{"compound": "TiPdGe", "space_group": "P-62m", "system": "Pb-on-Ge substitution (PbGe) (next to 6 Pd and 3 Ti), 11.1% Pb doping", "method": "r2SCAN meta-GGA", "remark": "doubtful: the average over energy may be far from the value at the Fermi level itself, and can even change the other way", "density of states within about 0.4 eV of the Fermi energy [states/eV per atom]": 0.585}
{"compound": "fluorite-type PtIn2", "method": "N12", "density of states within about 0.4 eV of the Fermi energy [states/eV per atom]": 0.384}
{"compound": "InGaAl2O6 (1 0 0)", "space_group": "C2/c", "system": "thickness t = 8.0 Å", "method": "MACE-MPA-0+D3(BJ) (machine-learned potential)", "surface energy σ [J/m^2]": 0.54}
{"compound": "Sr2Zn6In", "space_group": "P-3m1", "method": "DFT-LDA", "average volume per atom [Å³ per atom]": 19.3}
{"compound": "AgBC4N4", "space_group": "P-43m", "system": "Hf substituting for Ag, 1 in 4", "method": "HSE03", "calculated largest gap near E_F [eV]": 3.527, "cell spin magnetic moment [Bohr magnetons]": 1, "largest on-site spin moment [Bohr magnetons]": 0.420}
{"compound": "Hf2TiPt9", "space_group": "P4/mmm", "method": "GGA-PBEsol", "density of states within about 0.4 eV of the Fermi energy [states/eV per atom]": 0.419}
{"compound": "Ru2Ni3Cu2", "space_group": "R-3m", "system": "Au-on-Ni substitution (AuNi) (next to 12 Ni), 16.7% Au doping", "method": "r2SCAN meta-GGA", "density of states within about 0.4 eV of the Fermi energy [states/eV per atom]": 0.992, "spin polarization around the Fermi energy [%]": -36.08, "largest on-site spin moment [Bohr magnetons]": 0.838}
{"compound": "MnPtNi2", "space_group": "P4/mmm", "system": "neutral Mn on the Pt site (MnPt), pure-element reservoirs, 32-atom supercell", "method": "r2SCAN meta-GGA", "formation energy E_f [eV]": 0.79}
{"compound": "Si7C (1 0 0)", "space_group": "I-42m", "system": "thickness t = 10.3 Å", "method": "TASK", "VBM depth below vacuum [eV]": 4.81}
{"compound": "La2Cu4Ge3As", "space_group": "P4mm", "system": "Zn-on-Ge substitution (ZnGe) (site 1 of 3), 1 in every 9 substituted", "method": "HSE06 hybrid DFT", "ΔE_sub [eV]": 0.81}
{"compound": "V6Mo2Mn (0 0 1)", "space_group": "C2/m", "system": "thickness t = 12.6 Å", "method": "r2SCAN meta-GGA", "density of states within about 0.2 eV of the Fermi energy [states/eV per atom]": 1.021}
{"compound": "Zn2InAl3O8", "space_group": "P1", "system": "Ti-on-Al substitution (TiAl) (site 3 of 3), 1 in every 6 substituted", "method": "GGA-PBEsol", "ΔE_sub [eV]": 1.35}